DFT results

compound; space group; system; method; remark; result; experiment
C2HfSi; P3m1, no. 156; -; DFT-PBEsol; -; "computed largest gap near E_F 0.884 eV; computed E_LUMO − E_HOMO 0.884 eV"; -
Al2AsSb; P-4m2, no. 115; germanium incorporated on the arsenic sublattice (GeAs), sublattice concentration 1/8; DFT-PBE; -; "computed largest gap near E_F 0.664 eV; computed E_LUMO − E_HOMO 0.000 eV"; -
Al12As9P2Sb; Pm, no. 6; neutral aluminum vacancy (VAl) (site 6 of 9), simulation box of 24 atoms; DFT-HSE06; -; "computed largest gap near E_F 1.374 eV; computed E_LUMO − E_HOMO 0.000 eV"; -
Mg2CdZnO4; P4mm; -; PBE0@PBE; -; "computed largest gap near E_F 2.472 eV; computed E_LUMO − E_HOMO 2.472 eV"; -
AlGaN2; Cm, no. 8; neutral gallium vacancy (VGa) (site 3 of 3), simulation box of 36 atoms; HSE06@PBE; -; "computed largest gap near E_F 2.147 eV; computed E_LUMO − E_HOMO 0.630 eV; net μ_spin per cell 3 μB; max. atomic spin moment m_s 0.232 μB"; -
AlBN2; P3m1, no. 156; -2% biaxial strain in the (0001) plane, indexed on the ordered cell; DFT-HSE06; -; "computed largest gap near E_F 4.882 eV; computed E_LUMO − E_HOMO 4.882 eV"; -
SnPS3; Pc; neutral Sn vacancy (9-fold site), 40-atom cell; HSE03; -; "computed largest gap near E_F 1.405 eV; computed E_LUMO − E_HOMO 1.246 eV"; -
C; R-3m, no. 166; substitutional antimony (SbC), +0.5% biaxial strain in the (111) plane, 1/32 doping; DFT-PBEsol; -; "computed largest gap near E_F 3.068 eV; computed E_LUMO − E_HOMO 0.000 eV"; undoped C (diamond, Fd-3m): band gap 5.33 eV
Cd3S2Se; P3m1, no. 156; neutral neon in an interstitial position (Ne_i), simulation box of 54 atoms; DFT-PBEsol; -; "computed largest gap near E_F 0.645 eV; computed E_LUMO − E_HOMO 0.645 eV"; -
HLi; R-3m, no. 166; manganese incorporated on the lithium sublattice (MnLi), -2.4% biaxial strain in the (111) plane, 1/27 doping; DFT-PBE; -; "computed largest gap near E_F 2.148 eV; computed E_LUMO − E_HOMO 0.917 eV"; -
C6PbSi5; Pm, no. 6; neutral silicon vacancy (VSi) (site 3 of 5), simulation box of 24 atoms; r2SCAN+rVV10; doubtful: the cell, or its vacuum, may be too small for this result; "computed largest gap near E_F 0.314 eV; computed E_LUMO − E_HOMO 0.314 eV"; -
MnSe; R-3m; -; WC; -; "computed largest gap near E_F 0.537 eV; computed E_LUMO − E_HOMO 0.537 eV"; MnSe (NaCl type, Fm-3m): band gap 2.5 eV